With HSE06, we obtain for LiBiOTe (P4/nmm) a calculated smallest valence-to-conduction band separation at the same k-point of 1.38 eV, a calculated SOC-corrected band gap of 0.78 eV, a mass per unit volume of 7.44 g/cm^3 and an energy relative to competing phases of 190 meV per atom.
Calculations on Li5V4O12F (P21/c) with HSE06 yield a calculated smallest valence-to-conduction band separation at the same k-point of 4.07 eV.
Calculations on Lu2YN3 (P-3m1) with HSE06 yield a calculated smallest valence-to-conduction band separation at the same k-point of 1.57 eV and a calculated SOC-corrected band gap of 0.88 eV.
Calculations on Na2MgAl10O16F2 (P3m1) with HSE06 yield a calculated smallest valence-to-conduction band separation at the same k-point of 5.87 eV.
With HSE06, we obtain for Cd4AlCrO(BF4)4F11 (P1) a calculated smallest valence-to-conduction band separation at the same k-point of 2.56 eV and a calculated SOC-corrected band gap of 2.52 eV.
With HSE06, we obtain for CsAlTe2 (C2/c) a calculated smallest valence-to-conduction band separation at the same k-point of 3.11 eV, a calculated SOC-corrected band gap of 2.82 eV, a mass per unit volume of 4.02 g/cm^3 and an energy relative to competing phases of -95 meV per atom.
Calculations on MgCdZn2Se4 (I-42m) with HSE06 yield a calculated smallest valence-to-conduction band separation at the same k-point of 2.43 eV and a calculated SOC-corrected band gap of 2.30 eV.
With HSEsol, we obtain for CaZnIn(OH)S3 (P-3m1) a calculated smallest valence-to-conduction band separation at the same k-point of 0.12 eV, a calculated SOC-corrected band gap of 0.09 eV, a mass per unit volume of 3.78 g/cm^3 and an energy relative to competing phases of 146 meV per atom.
With HSE06, we obtain for NaSnP (R3m) a calculated smallest valence-to-conduction band separation at the same k-point of 1.93 eV.
Calculations on sillenite Bi12ZrO20 with HSE06 yield a calculated smallest valence-to-conduction band separation at the same k-point of 3.85 eV.
With HSE06, we obtain for RhBO3 (Pnma) a calculated smallest valence-to-conduction band separation at the same k-point of 2.66 eV.
Calculations on Tl2SiO5 (C2/c) with HSE06 yield a calculated smallest valence-to-conduction band separation at the same k-point of 1.72 eV.
Calculations on ordered AcSb0.5As0.5 (R-3m) with HSE06 yield a calculated smallest valence-to-conduction band separation at the same k-point of 0.58 eV and a calculated SOC-corrected band gap of 0.00 eV.
Calculations on InAlO3 (R3c) with HSE06 yield a calculated smallest valence-to-conduction band separation at the same k-point of 4.12 eV.
Calculations on Ge2S3 (R-3) with HSE06 yield a calculated smallest valence-to-conduction band separation at the same k-point of 2.50 eV.
With PBE0, we obtain for ScGa3O6 (Pna21) a calculated smallest valence-to-conduction band separation at the same k-point of 5.83 eV, a calculated SOC-corrected band gap of 5.80 eV and a mass per unit volume of 5.35 g/cm^3.